{"compound": "an O vacancy with added N near the interface of amorphous HfO2 on amorphous InGa3Zn2O8", "system": "0.1 Å into the amorphous HfO2 from interface 2", "method": "HISS", "remark": "one site in one model; the defect moves or rebonds away from this site; a lower structure may be missing; includes a wider rearrangement of the stack; not checked against measurements", "E_b(N) at constant q = +2 (vs. free N atom, E_b > 0 means bound) [eV]": 1.75}
{"compound": "O vacancy with added N near the amorphous Al₂O₃/amorphous InGaZnO₄ interface", "system": "5.1 Å into the amorphous Al2O3 from interface 1", "method": "HISS", "remark": "one site in one model; not checked against measurements", "E_b(N) at constant q = +1 (vs. free N atom, E_b > 0 means bound) [eV]": 4.27, "E_b(N) at constant q = 0 (vs. free N atom, E_b > 0 means bound) [eV]": 6.22}
{"compound": "O vacancy with added N near the amorphous Al₂O₃/amorphous InGaZn₄O₇ interface", "system": "1.0 Å into the amorphous InGaZn4O7 from interface 1", "method": "HSE06", "remark": "one site in one model; not checked against measurements", "E_b(N) at constant q = 0 (vs. free N atom, E_b > 0 means bound) [eV]": 4.77}
{"compound": "oxygen-vacancy–nitrogen complex near the amorphous SiO₂/amorphous InGaZnO₄ interface (model no. 2)", "system": "6.6 Å into the amorphous InGaZnO4 from interface 1", "method": "r²SCAN", "remark": "one site in one model; a nearby site is lower; a lower state of another sort isn't counted; a lower structure may be missing; includes a wider rearrangement of the stack; an unsure charge correction; not checked against measurements", "nitrogen binding energy (positive when bound, relative to the free atom) for E_F at the top of the valence band of amorphous InGaZnO₄ [eV]": 5.81}
{"compound": "an O vacancy with added N near the interface of amorphous Al2O3 on bixbyite In2O3(001)", "system": "2.4 Å into the bixbyite In2O3 from interface 1", "method": "HSE06", "remark": "one site in one model; not checked against measurements", "E_b(N) at constant q = +2 (vs. free N atom, E_b > 0 means bound) [eV]": 1.40, "E_b(N) at constant q = +1 (vs. free N atom, E_b > 0 means bound) [eV]": 2.51, "E_b(N) at constant q = 0 (vs. free N atom, E_b > 0 means bound) [eV]": 3.82, "E_b(N) (isolated-atom reference, E_F = E_V of bixbyite In₂O₃, positive if bound) [eV]": 2.98, "E_bind(N) (isolated-atom reference, exothermic positive, E_F at midgap of bixbyite In₂O₃) [eV]": 1.68, "nitrogen binding energy referenced to the isolated atom in the n-type limit (Fermi energy at the CBM of bixbyite In₂O₃, positive if favorable) [eV]": 4.22}
{"compound": "O vacancy with added N near the amorphous HfO₂/amorphous In₃GaZn₂O₈ interface", "system": "2.9 Å into the amorphous In3GaZn2O8 from interface 1", "method": "HSE06", "remark": "one site in one model; includes a wider rearrangement of the stack; a lower structure may be missing; not checked against measurements", "E_b(N) at constant q = +2 (vs. free N atom, E_b > 0 means bound) [eV]": 1.58, "dissociation energy for release of a free N atom, E_F at midgap of a-In₃GaZn₂O₈ [eV]": 1.77, "energy released on binding a free N atom, with the Fermi level at the conduction-band minimum of amorphous In₃GaZn₂O₈ [eV]": 3.78}
{"compound": "O vacancy with added N near the amorphous HfO₂/amorphous InGaZn₄O₇ interface", "system": "6.7 Å into the amorphous InGaZn4O7 from interface 1", "method": "r²SCAN", "remark": "one site in one model; a lower structure may be missing; includes a wider rearrangement of the stack; not checked against measurements", "E_b(N) at constant q = +2 (vs. free N atom, E_b > 0 means bound) [eV]": 1.58, "nitrogen binding energy (positive when bound, relative to the free atom) for E_F at the top of the valence band of amorphous InGaZn₄O₇ [eV]": 1.88, "dissociation energy for release of a free N atom, E_F at midgap of a-InGaZn₄O₇ [eV]": 1.58}
{"compound": "an O vacancy with added N near the interface of amorphous HfO2 on amorphous In2O3", "system": "1.0 Å into the amorphous HfO2 from interface 1", "method": "HISS", "remark": "one site in one model; a lower structure may be missing; includes a wider rearrangement of the stack; not checked against measurements", "E_b(N) at constant q = +2 (vs. free N atom, E_b > 0 means bound) [eV]": 3.04, "nitrogen binding energy (positive when bound, relative to the free atom) for E_F at the top of the valence band of amorphous In₂O₃ [eV]": 6.95, "dissociation energy for release of a free N atom, E_F at midgap of a-In₂O₃ [eV]": 3.99}
{"compound": "O vacancy with added N near the amorphous Al₂O₃/amorphous In₃GaZn₂O₈ interface", "system": "0.6 Å into the amorphous In3GaZn2O8 from interface 2", "method": "HISS", "remark": "one site in one model; a lower structure may be missing; includes a wider rearrangement of the stack; not checked against measurements", "E_b(N) at constant q = +2 (vs. free N atom, E_b > 0 means bound) [eV]": 2.61, "nitrogen binding energy (positive when bound, relative to the free atom) for E_F at the top of the valence band of amorphous In₃GaZn₂O₈ [eV]": 4.59, "dissociation energy for release of a free N atom, E_F at midgap of a-In₃GaZn₂O₈ [eV]": 3.00}
{"compound": "an O vacancy with added N near the interface of amorphous Al2O3 on amorphous InGa3Zn2O8", "system": "4.9 Å into the amorphous InGa3Zn2O8 from interface 1", "method": "HISS", "remark": "one site in one model; not checked against measurements", "E_b(N) at constant q = +1 (vs. free N atom, E_b > 0 means bound) [eV]": 3.11, "E_b(N) at constant q = 0 (vs. free N atom, E_b > 0 means bound) [eV]": 4.04, "energy released on binding a free N atom, with the Fermi level at the conduction-band minimum of amorphous InGa₃Zn₂O₈ [eV]": 4.70}